Computed values

low quartz (silica), C substituting for Si neighboring an O vacancy defect, charge -2, atom: C with 2 O at 1.42 to 1.45 Å and 1 Si at 1.82 Å, part of the defect by r²SCAN => C Bader charge q (ground state) 0.00 e